Computed values

We ran transition-state theory on rev-vdW-DF2//r²SCAN+rVV10 on the reaction Ru(acac)2(CO)2 → Ru(acac)2(CO)* + CO (Ru(acac)2(CO)2 = bis(acetylacetonato)dicarbonylruthenium) at a full inhibitor layer of acetic acid (bound by AcOH + OH* → C2H3O2* + H2O; 3.4 per nm²) on amorphous SiO2 with 4.1 OH per nm² (1.45 nm² cell, gas at 10 Pa) (remark: not checked against measurements; an unconfirmed saddle; crowded by its periodic images; one patch of a glass that a learned potential made; the separated products may be too high; the slab has a lower form; with estimated vibrations) and found that its log10 of the site-normalized net reaction rate in s⁻¹ at 150 °C, with competing channels neglected is -21.0, its log10 of the site-normalized net reaction rate in s⁻¹ at 250 °C, with competing channels neglected is -17.7 and its log10 of the site-normalized net reaction rate in s⁻¹ at 350 °C, with competing channels neglected is -15.5.
When the reaction Hf(NMe2)4 → C8H23HfN4* + H* (by C-H scission; Hf(NMe2)4 = tetrakis(dimethylamido)hafnium) at a full inhibitor layer of butanoic acid (bound by nPrCOOH → C4H7O* + O* + ½ H2; 4.0 per nm²) on clean (110) surface of tungsten (1.48 nm² slab cell, gas phase at 10 Pa) is calculated with transition-state theory on rev-vdW-DF2//r²SCAN+rVV10 (remark: not checked against measurements; a product has no bond to the surface, and might desorb; an unconfirmed saddle; assumes that the H is carried off; with estimated vibrations), the log10 of the site-normalized net reaction rate in s⁻¹ at 150 °C, with competing channels neglected is -6.5, the log10 of the site-normalized net reaction rate in s⁻¹ at 250 °C, with competing channels neglected is -6.6 and the log10 of the site-normalized net reaction rate in s⁻¹ at 350 °C, with competing channels neglected is -6.6.
When the reaction [C2H3O2]* + Ru(EtCp)2 → EtCp* + [C2H3O2]Ru(EtCp)* (Ru(EtCp)2 = bis(ethylcyclopentadienyl)ruthenium) at a full inhibitor layer of acetic acid (bound by AcOH → C2H3O2* + ½ H2; 7.6 per nm²) on bare Ru(0001) (1.57 nm² cell, gas at 10 Pa) is calculated with transition-state theory on optB88-vdW//r²SCAN+rVV10 (remark: not checked against measurements; from a constrained structure, not a true saddle; its electronic state is in doubt; the final products' energy is unknown; with estimated vibrations), the log10 of the site-normalized net reaction rate in s⁻¹ at 150 °C, with competing channels neglected is -87.9, the log10 of the site-normalized net reaction rate in s⁻¹ at 250 °C, with competing channels neglected is -71.4 and the log10 of the site-normalized net reaction rate in s⁻¹ at 350 °C, with competing channels neglected is -60.1.
When the reaction [C2H2N3]* + Mo(CO)6 → [C2H2N3]Mo(CO)5* + CO at a full inhibitor layer of 1,2,4-triazole (bound by triazole + NH2* → C2H2N3* + NH3; 3.4 per nm²) on a-Si₃N₄ with 4.3 NH₂/nm² and 4.3 NH/nm² (1.16 nm² slab cell, gas phase at 10 Pa) is calculated with transition-state theory on r²SCAN+rVV10 (remark: not checked against measurements; its edge-sharing tetrahedra may be unusually reactive; one patch of a glass that a learned potential made; the slab has a lower form; with estimated vibrations), the log10 of the site-normalized net reaction rate in s⁻¹ at 150 °C, with competing channels neglected is -7.9, the log10 of the site-normalized net reaction rate in s⁻¹ at 250 °C, with competing channels neglected is -6.3 and the log10 of the site-normalized net reaction rate in s⁻¹ at 350 °C, with competing channels neglected is -5.2.
When the reaction O-[C4H12NSi]* + Mo(NtBu)2(NMe2)2 → O-Mo(NtBu)2(NMe2)* + [C4H12NSi]NMe2 (Mo(NtBu)2(NMe2)2 = bis(tert-butylimido)bis(dimethylamido)molybdenum) at a full inhibitor layer of bis(dimethylamino)dimethylsilane (bound by SiMe2(NMe2)2 + H* → SiC4H12N* + C2H7N; 1.8 per nm²) on amorphous Al₂O₃ with 7.2 OH/nm² (1.11 nm² slab cell, gas phase at 10 Pa) is calculated with transition-state theory on rev-vdW-DF2//r²SCAN+rVV10 (remark: not checked against measurements; a higher saddle may lie on the way; an unconfirmed saddle; crowded by its periodic images; one patch of a glass that a learned potential made; the separated products may be too high; the slab has a lower form; with estimated vibrations), the log10 of the site-normalized net reaction rate in s⁻¹ at 150 °C, with competing channels neglected is -41.7, the log10 of the site-normalized net reaction rate in s⁻¹ at 250 °C, with competing channels neglected is -35.0 and the log10 of the site-normalized net reaction rate in s⁻¹ at 350 °C, with competing channels neglected is -30.4.
When the reaction [C4H7O]* + Ru(EtCp)2 → EtCp* + [C4H7O]Ru(EtCp)* (Ru(EtCp)2 = bis(ethylcyclopentadienyl)ruthenium) at a full inhibitor layer of butanal (bound by butanal → C4H7O* + ½ H2; 5.6 per nm²), less one molecule per cell, on bare TiN(100) surface (1.78 nm² slab cell, gas phase at 10 Pa) is calculated with transition-state theory on rev-vdW-DF2//r²SCAN+rVV10 (remark: not checked against measurements; from a constrained structure, not a true saddle; the final products' energy is unknown; with estimated vibrations), the log10 of the site-normalized net reaction rate in s⁻¹ at 150 °C, with competing channels neglected is -48.5, the log10 of the site-normalized net reaction rate in s⁻¹ at 250 °C, with competing channels neglected is -39.4 and the log10 of the site-normalized net reaction rate in s⁻¹ at 350 °C, with competing channels neglected is -33.2.
When the reaction [C2H5O]* + Hf(MeCp)2Me(OMe) → Me* + [C2H5O]Hf(MeCp)2(OMe) (Hf(MeCp)2Me(OMe) = methoxo(methyl)bis(methylcyclopentadienyl)hafnium) at a full inhibitor layer of ethanol (bound by EtOH → C2H5O* + ½ H2; 4.7 per nm²), less one molecule per cell, on clean (111) surface of copper (1.48 nm² slab cell, gas phase at 10 Pa) is calculated with transition-state theory on optB88-vdW//r²SCAN+rVV10 (remark: not checked against measurements; a higher saddle may lie on the way; an unconfirmed saddle; with estimated vibrations), the log10 of the site-normalized net reaction rate in s⁻¹ at 150 °C, with competing channels neglected is -3.3, the log10 of the site-normalized net reaction rate in s⁻¹ at 250 °C, with competing channels neglected is -3.3 and the log10 of the site-normalized net reaction rate in s⁻¹ at 350 °C, with competing channels neglected is -3.3.
When the reaction [C4H9O3P]H* + Hf(OtBu)4 → [C4H9O3P]Hf(OtBu)3* + tBuOH (Hf(OtBu)4 = tetrakis(tert-butoxo)hafnium) at a full inhibitor layer of butylphosphonic acid (bound by BuPO3H2 + OH* → PC4H10O3* + H2O; 3.3 per nm²), less one molecule per cell, on amorphous HfO₂ with 6.7 OH/nm² (1.19 nm² slab cell, gas phase at 10 Pa) is calculated with transition-state theory on ωB97M-V//r²SCAN+rVV10 (remark: not checked against measurements; crowded by its periodic images; one patch of a glass that a learned potential made; other bonds change too; with estimated vibrations), the log10 of the site-normalized net reaction rate in s⁻¹ at 150 °C, with competing channels neglected is 1.3, the log10 of the site-normalized net reaction rate in s⁻¹ at 250 °C, with competing channels neglected is -0.1 and the log10 of the site-normalized net reaction rate in s⁻¹ at 350 °C, with competing channels neglected is -1.1.
We ran transition-state theory on r²SCAN+rVV10 on the reaction Mo(NMe2)4 → Mo(NMe2)3* + NMe2* (Mo(NMe2)4 = tetrakis(dimethylamido)molybdenum) at a full inhibitor layer of acetylacetone (enol) (bound by Hacac → C5H7O2* + ½ H2; 3.3 per nm²), less one molecule per cell, on clean (110) surface of molybdenum (1.54 nm² slab cell, gas phase at 10 Pa) (remark: not checked against measurements; a product has no bond to the surface, and might desorb; a structure isn't fully relaxed; from a constrained structure, not a true saddle; the product can fall back, so it assumes a further step that takes 1 s; with estimated vibrations) and found that its log10 of the site-normalized net reaction rate in s⁻¹ at 150 °C, with competing channels neglected is -15.7, its log10 of the site-normalized net reaction rate in s⁻¹ at 250 °C, with competing channels neglected is -16.0 and its log10 of the site-normalized net reaction rate in s⁻¹ at 350 °C, with competing channels neglected is -16.2.
We ran transition-state theory on rev-vdW-DF2//r²SCAN+rVV10 on the reaction C6H11O* + H2O → C6H12O + OH* at a full inhibitor layer of 3-hexyne (bound by hexyne + H* → C6H11*; 3.0 per nm²) on hydroxylated m-ZrO₂(1̄11) surface (4.5 bridging OH/nm²) (1.33 nm² slab cell, gas phase at 10 Pa) (remark: r2SCAN+rVV10 missed its lab check on layers' densities and losses; the top comes before the co-reactant splits) and found that its log10 of the site-normalized net reaction rate in s⁻¹ at 150 °C, with competing channels neglected is -5.1, its log10 of the site-normalized net reaction rate in s⁻¹ at 250 °C, with competing channels neglected is -3.8, its log10 of the site-normalized net reaction rate in s⁻¹ at 350 °C, with competing channels neglected is -3.1 and its log10 of the site-normalized net reaction rate in s⁻¹ at 450 °C, with competing channels neglected is -2.6.
When the reaction Si-H* + MoOF4 → Si-(MoOF4·H)* on Si(100)-(2×1), with one H on each dimer atom (1.18 nm² cell, gas at 10 Pa) is calculated with transition-state theory on optB88-vdW//r²SCAN+rVV10 (remark: r2SCAN+rVV10 missed its lab check on sticking probabilities; an electron probably moves on adsorption; the product can fall back, so it assumes a further step that takes 1 s; with estimated vibrations), the log10 of the site-normalized net reaction rate in s⁻¹ at 150 °C, with competing channels neglected is -11.7, the log10 of the site-normalized net reaction rate in s⁻¹ at 250 °C, with competing channels neglected is -11.9, the log10 of the site-normalized net reaction rate in s⁻¹ at 350 °C, with competing channels neglected is -12.0 and the log10 of the site-normalized net reaction rate in s⁻¹ at 450 °C, with competing channels neglected is -12.1.